DFT results

We ran HSEsol on monoclinic Co₆Fe₃Ni₂Pd₄ (Cm, monoclinic) (Cm site ordering, fraction of unlike pairs = 33%) (remark: doubtful: it includes the strain energy of another functional's geometry) and found that its energy relative to the Cm order with 67% unlike pairs is 25.61 meV/atom.